First-principles data

r²SCAN-D4//ωB97X-D3(BJ) predicts that the gas-phase dissociative ionization e⁻ + MoO2Cl2(py) → MoOCl2(py) + O⁺ + 2 e⁻ (py: pyridine) (remark: not checked against measurements; a ground state's spin is unsure) has a minimum energy thermochemically required for the reaction at 0 K of 19.55 eV. PBE0-D3(BJ)//ωB97X-D3(BJ) gives the gas-phase ligand exchange MoH2Cp2 + SiH2I2 → MoHCp2I + SiH3I (remark: not checked against measurements; part of the path wasn't followed, so the barrier may be higher) a 298 K activation enthalpy for the singlet channel measured from the separated-reactant asymptote of 83.2 kJ/mol. RPBE at r²SCAN's lattice gives a B-vacancy complex (B(Si)–V(Si)) in c-silicon (q = 0, point group Cs) a B–Si separation averaged over 3 neighbours of the defect's boron atom (64-site supercell, single-k-point sampling) of 2.033 Å. RPBE gives sulfur diffusion along the Σ5 (210)[001] symmetric tilt grain boundary in fcc copper (remark: the same calculation in r2SCAN missed its lab check) a segregation energy, E_seg, with respect to the most stable bulk site in Cu (negative for attraction) of -0.97 eV. rev-vdW-DF2 gives CH3CH2OH* → CH3CHOH* + H* on Ir(111) (remark: not checked against measurements) a reaction energy with each species adsorbed separately of -0.24 eV. B3LYP-D4/C-PCM gives the third intermediate in the aqueous cleavage of the Ge-O bond of Ge(OH)F2-OGe(OH)3 (a cluster model of GeO2) by acid hydrolysis with H3O⁺ (3 further explicit waters, etchant at 1 mol/L, associative path; at this point: adduct) a Ge–O_LG distance (LG: leaving group) of 1.950 Å. r²SCAN+rVV10 predicts that the reaction SiH3* + H* → SiH2* + H2(g) (elimination from an adsorbed fragment; the group's H leaves with the other site's H) at two neighbouring atoms of a step's edge (Si-SiH3 and Si-H) on otherwise H-covered 4H-SiC(000-1) with bilayer steps (2.62 nm² cell) has a d(H–H) at the TS (bond formed) of 0.77 Å, a R(Si-H) in the transition-state geometry, shorter of the two bonds broken of 2.39 Å, a R(Si-H) in the transition-state geometry, longer of the two bonds broken of 2.73 Å and a lower bound on the imaginary mode frequency at the first-order saddle point of 476 cm-1. r2SCAN predicts that an O atom (neighbours Zn at 1.95 Å (which has 4 O), Zn at 1.98 Å (3 O), In at 2.08 Å (5 O), Zn at 2.23 Å (5 O); 2.74 Å from the defect) at an O vacancy holding one H (charge -1; as H on metal; the missing O was bonded to 2 In, 1 Ga and 1 Zn; nearest metals In at 1.6 Å, In at 2.0 Å, Zn at 2.2 Å, Ga at 3.3 Å and Ga at 3.4 Å) in amorphous InGaZnO4 (remark: such values missed their lab check; a learned potential made the glass; metals trap two of the electrons, and in HSE06 such forms are almost never as stable as charge +1) has a C_Q(¹⁷O) of 2.24 MHz and an EFG asymmetry parameter η of 0.65.